bare RuAl(110), surface Ru atom (bonded to 6 Al and 4 Ru, and to Br of the adsorbate; level with the adsorbate-free surface's top heavy atom; one of 3 alike) beside reacted SiBr4 (split into BrSi (on Ru), 2 × Br (on Al and Ru) and Br (on Ru)), coverage 1.00 per nm² by PBEsol ΔSCF on r2SCAN+rVV10 geometries (remark: its lab check passed, but had no case like this; other products may be lower) => ΔE<sub>B</sub>(Ru 3d5/2) relative to the substrate line 0.06 eV